First-principles data

Calculations on gaseous GeMe3(OAc)⁺ (doublet, cation of: (acetato)trimethylgermane) with ωB97X-D3(BJ) yield a θ_min(C–Ge–O) of 81 °, a max. bond angle C-Ge-O of 148 ° and a θ(O–Ge–O) of 67 °.